First-principles data

With DFT-HSE06, we obtain for Mn5Se4S (R-3m) a theoretical least direct gap of 3.00 eV.